r2SCAN+U run on CaV2O6 (P312) finished: formation energy per atom = -2.61 eV/atom; vs lab value: CaV2O6 (C2/m): formation enthalpy -2.6824 eV/atom (single crystal, 298 K)
r2SCAN run on Si3B3O9N (R32) finished: formation energy per atom = -2.61 eV/atom
r2SCAN run on LiVRuSi (P4/nmm) finished: formation energy per atom = -0.28 eV/atom
r2SCAN run on Mg2Rh3Be (Cmmm) finished: formation energy per atom = -0.45 eV/atom
r2SCAN+rVV10 run on Sc3BeB5 (P-62m) finished: formation energy per atom = -0.74 eV/atom
r2SCAN+rVV10 run on Tl5SrTiNbSe8 (P2_12_12) finished: formation energy per atom = -0.94 eV/atom
r2SCAN run on ZrCo2H4 (Fd-3m) finished: formation energy per atom = -0.12 eV/atom
r2SCAN run on Sr4BeSi3B2O14 (P1) finished: formation energy per atom = -3.08 eV/atom
r2SCAN+rVV10 run on Na2SbAsSeS3 (P1) finished: formation energy per atom = -0.74 eV/atom
r2SCAN run on Ni2RuAl3 (P4/mmm) finished: formation energy per atom = -0.71 eV/atom
r2SCAN run on Pa2Sn5Ge (P4/mmm) finished: formation energy per atom = -0.28 eV/atom
r2SCAN run on AgTlSiP2 (C2/m) finished: formation energy per atom = -0.05 eV/atom
r2SCAN run on YAg3In2 (P-3m1) finished: formation energy per atom = -0.26 eV/atom
r2SCANh run on ordered Ba0.5Sr0.5ZrS3 (Pmc2_1) finished: formation energy per atom = -2.15 eV/atom
r2SCAN+rVV10 run on Cs2Cd5Sb4 (Cmcm) finished: formation energy per atom = -0.38 eV/atom
r2SCAN run on Fe2GeS4 (P-42m) finished: formation energy per atom = -0.50 eV/atom
r2SCAN+rVV10 run on AlTa4Se8 (F-43m) finished: formation energy per atom = -0.93 eV/atom
r2SCAN run on V2C (Pnma) finished: formation energy per atom = -0.57 eV/atom; vs lab value: V2C (phase not stated): formation enthalpy -147.28 kJ/mol (298 K)
r2SCAN run on CdAl4P4S (R3m) finished: formation energy per atom = -0.76 eV/atom
r2SCANh run on La6Ag3ZnIn3Se16 (R3c) finished: formation energy per atom = -1.50 eV/atom
r2SCAN run on La3Be2P4N11 (P4bm) finished: formation energy per atom = -1.21 eV/atom
r2SCAN run on RbCu2PSe4 (P3_121) finished: formation energy per atom = -0.44 eV/atom
r2SCAN run on MgZnTiGeN4 (I-4) finished: formation energy per atom = -0.87 eV/atom
PBEsol run on ThSn6Ru4Te6 (R-3) finished: formation energy per atom = -0.15 eV/atom
r2SCAN+U run on LiNi6O7 (R-3) finished: formation energy per atom = -1.29 eV/atom
r2SCAN run on Nb2Mo2SiC3 (P6_3/mmc) finished: formation energy per atom = -0.38 eV/atom
PBEsol run on TiTa3 (R3m) finished: formation energy per atom = 0.03 eV/atom
HSE06 run on YNb3O6 (P6_322) finished: formation energy per atom = -2.87 eV/atom
r2SCAN run on ordered Mg0.5Cd0.5S (I-42d) finished: formation energy per atom = -1.23 eV/atom
r2SCAN run on RbZnIn2P3 (Ama2) finished: formation energy per atom = -0.43 eV/atom
r2SCAN+rVV10 run on SnTe3 (P4/mmm) finished: formation energy per atom = -0.09 eV/atom
r2SCANh run on Ba3Nb5O14N (Cm) finished: formation energy per atom = -2.99 eV/atom